{"compound": "Eu-Zn-Al compound EuZnAl3", "space_group": "No. 22", "method": "vdW-DF-cx+U+SOC", "net magnetization [μ_B/atom]": 1.40}